Computed values

[r2SCAN+rVV10] uncovered (0001) surface of beta-phase Si3N4, etch step PF3(g) → F (on 1 Si) + PF2 (on 1 N and 1 Si) (PF3 breaking its P-F bond), periodic slab with a lateral area of 1.50 nm² (remark: the saddle covers only a later part of the step; the surface is metastable, as it has a lower form): F-P distance at the transition state (a bond that the reaction breaks) = 1.64 Å